Calculated properties

rev-vdW-DF2 gives Al(CH3)2Cl_ad on the IrAl(110) facet terminated by both Al and Ir and already bearing F adatoms at an areal density of 9.8 nm⁻² (supercell area of 1.02 nm²) (remark: the surface itself rearranges; the layer rearranges into a higher form than its reference, and a lower one may exist; an adsorbed state may be short-lived; it may split as it lands; the layer has a lower arrangement that the search missed; the search may have missed a lower arrangement of the layer; may include a further rebuilding of the surface) a length of the longest Al-C bond within the adsorbed species of 2.44 Å and an internal Al-Cl bond length of the adsorbate of 2.67 Å.